First-principles data

compound & space group & functional & result \\
\hline
C24H30F8N2O6 & P-1 & r2SCAN+SOC & spin-orbit-induced spin splitting in the valence band 0.00 meV; valence-band spin-splitting coefficient α 0.00 eV Å; energy separation of the spin-split conduction bands 0.00 meV; linear spin-splitting coefficient of the conduction band 0.00 eV Å \\
triclinic MgIn$_{6}$WO$_{12}$ & P$\bar{1}$ & r2SCAN+U & C24 -27.1 GPa; C25 -6.1 GPa; C26 2.7 GPa; C34 -6.9 GPa; C35 -22.3 GPa; C36 -8.8 GPa \\
tetragonal Ba$_{2}$AtBrF$_{2}$ & P4mm & HSE06 hybrid DFT & theoretical minimum direct band gap 5.05 eV; bandgap calculated with spin–orbit coupling (SOC) 4.17 eV; theoretical direct band gap with SOC 4.17 eV \\
K2TiBr4F2 & C2/m & r2SCAN+rVV10 & density of states effective mass for electrons 7.5 m0; effective density of states in the conduction band at 300 K 5.1e+20 cm⁻³; energy separation to the next conduction band 0.65 eV; hole mass 1.4 m0; DOS effective mass m*$_{DOS}$ (holes) 1.7 m0; valence band effective density of states N$_{v}$ at 300 K 5.5e+19 cm⁻³ \\